DFT results

Nb$_{2}$Ti$_{3}$CN$_{4}$ (R3m, rhombohedral), under uniaxial strain of +2% in the [0001] direction, other dimensions fixed by PBEsol -> average distance from each atom to its closest neighbor 2.150 Å, minimum distance from N to its nearest neighbors 2.107 Å, distance from nitrogen to the furthest atom in its first coordination sphere 2.211 Å
AgCuK$_{4}$P$_{2}$ (C2/m, monoclinic), +1.5% biaxial (100) strain at constant perpendicular cell length by PBEsol -> average distance from each atom to its closest neighbor 2.818 Å, minimum distance from K to its nearest neighbors 3.352 Å, distance from potassium to the furthest atom in its first coordination sphere 4.067 Å
CoMnSc (Imma, orthorhombic), +3.38% shear, axes [010] and [001] by PBEsol (remark: not the ground state) -> average distance from each atom to its closest neighbor 2.474 Å, minimum distance from Mn to its nearest neighbors 2.276 Å, distance from manganese to the furthest atom in its first coordination sphere 2.456 Å
Al$_{3}$CuAg$_{3}$Pt (P4mm, tetragonal), constrained to the PtNi$_{3}$CuAl$_{3}$ lattice by PBE -> average distance from each atom to its closest neighbor 2.505 Å, mean Ag-site bond distance (CN = 14) 2.713 Å